First-principles data

| compound | space group | case | method | remark | result |
|---|---|---|---|---|---|
| Mg5CdO6 | C2/m | electrons | r²SCAN + spin-orbit coupling | - | thermopower S with 1e+18 carriers/cm³ at 600 K -446 μV K⁻¹; thermopower S with 1e+19 carriers/cm³ at 600 K -252 μV K⁻¹; thermopower S with 1e+20 carriers/cm³ at 600 K -93 μV K⁻¹ |
| Zn3BeS4 | No. 160 | p-type conduction | r²SCAN + spin-orbit coupling | - | thermopower S with 1e+18 carriers/cm³ at 600 K 638 μV K⁻¹; thermopower S with 1e+19 carriers/cm³ at 600 K 441 μV K⁻¹; thermopower S with 1e+20 carriers/cm³ at 600 K 248 μV K⁻¹; thermopower S with 1e+21 carriers/cm³ at 600 K 97 μV K⁻¹ |
| AgCuCdSnSe4 | No. 82 | p-type conduction | r²SCAN + spin-orbit coupling | The undoped crystal's own electrons and holes change the coefficient by 10 μV/K or more up to 10¹⁹ per cm³ at 300 K, up to 10²⁰ at 600 K and up to 10²⁰ at 900 K, and the second set's often at heavier doping and lower temperature too. Those values, of which some even have their sign reversed, hang on the gap, and on giving electrons and holes the same relaxation time. r2SCAN usually makes a gap too narrow. HSE06 gives these bands a gap of 0.56 eV | thermopower S with 1e+18 carriers/cm³ at 600 K -56 μV K⁻¹; thermopower S with 1e+19 carriers/cm³ at 600 K 36 μV K⁻¹; thermopower S with 1e+20 carriers/cm³ at 600 K 245 μV K⁻¹; thermopower S with 1e+21 carriers/cm³ at 600 K 124 μV K⁻¹ |
| MoNiP8 | No. 163 | n-type conduction | r²SCAN + spin-orbit coupling | The undoped crystal's own electrons and holes change the coefficient by 10 μV/K or more up to 10²⁰ per cm³ at 300 K, up to 10²¹ at 600 K and up to 10²¹ at 900 K, and the second set's often at heavier doping and lower temperature too. Those values, of which some even have their sign reversed, hang on the overlap, and on giving electrons and holes the same relaxation time. r2SCAN can close a real gap. HSE06 gives these bands no gap | thermopower S with 1e+18 carriers/cm³ at 600 K 9 μV K⁻¹; thermopower S with 1e+19 carriers/cm³ at 600 K 8 μV K⁻¹; thermopower S with 1e+20 carriers/cm³ at 600 K 1 μV K⁻¹; thermopower S with 1e+21 carriers/cm³ at 600 K -41 μV K⁻¹ |
| K2PdBr4 | No. 123 | n-type conduction | HSE06 + spin-orbit coupling | - | thermopower S with 1e+18 carriers/cm³ at 600 K -608 μV K⁻¹; thermopower S with 1e+19 carriers/cm³ at 600 K -411 μV K⁻¹; thermopower S with 1e+20 carriers/cm³ at 600 K -221 μV K⁻¹; thermopower S with 1e+21 carriers/cm³ at 600 K -69 μV K⁻¹ |
| AgIn2PSe2 | I-4m2 | holes | HSE06 + spin-orbit coupling | - | thermopower S with 1e+18 carriers/cm³ at 600 K 621 μV K⁻¹; thermopower S with 1e+19 carriers/cm³ at 600 K 425 μV K⁻¹; thermopower S with 1e+20 carriers/cm³ at 600 K 243 μV K⁻¹; thermopower S with 1e+21 carriers/cm³ at 600 K 109 μV K⁻¹ |
| C16H22CdN4O8 | P-1 | holes | r²SCAN + spin-orbit coupling | - | thermopower S with 1e+18 carriers/cm³ at 600 K 692 μV K⁻¹; thermopower S with 1e+19 carriers/cm³ at 600 K 493 μV K⁻¹; thermopower S with 1e+20 carriers/cm³ at 600 K 294 μV K⁻¹; thermopower S with 1e+21 carriers/cm³ at 600 K 94 μV K⁻¹ |
| Mg2TiTa2N6 | No. 12 | n-type conduction | HSE06 + spin-orbit coupling | - | thermopower S with 1e+18 carriers/cm³ at 600 K -578 μV K⁻¹; thermopower S with 1e+19 carriers/cm³ at 600 K -383 μV K⁻¹; thermopower S with 1e+20 carriers/cm³ at 600 K -212 μV K⁻¹; thermopower S with 1e+21 carriers/cm³ at 600 K -86 μV K⁻¹ |
| KLiYF5 | P21/c | electrons | HSE06 + spin-orbit coupling | - | thermopower S with 1e+18 carriers/cm³ at 600 K -525 μV K⁻¹; thermopower S with 1e+19 carriers/cm³ at 600 K -328 μV K⁻¹; thermopower S with 1e+20 carriers/cm³ at 600 K -149 μV K⁻¹ |
| Sr2BN2F | No. 62 | n-type conduction | r²SCAN + spin-orbit coupling | - | thermopower S with 1e+18 carriers/cm³ at 600 K -487 μV K⁻¹; thermopower S with 1e+19 carriers/cm³ at 600 K -292 μV K⁻¹; thermopower S with 1e+20 carriers/cm³ at 600 K -122 μV K⁻¹ |
| Sr4RhTaO8 | No. 65 | n-type conduction | r²SCAN + spin-orbit coupling | - | thermopower S with 1e+18 carriers/cm³ at 600 K -572 μV K⁻¹; thermopower S with 1e+19 carriers/cm³ at 600 K -374 μV K⁻¹; thermopower S with 1e+20 carriers/cm³ at 600 K -178 μV K⁻¹; thermopower S with 1e+21 carriers/cm³ at 600 K -60 μV K⁻¹ |
| Ba2V2O7 | No. 12 | p-type conduction | r²SCAN + spin-orbit coupling | - | thermopower S with 1e+18 carriers/cm³ at 600 K 787 μV K⁻¹; thermopower S with 1e+19 carriers/cm³ at 600 K 588 μV K⁻¹; thermopower S with 1e+20 carriers/cm³ at 600 K 391 μV K⁻¹; thermopower S with 1e+21 carriers/cm³ at 600 K 198 μV K⁻¹ |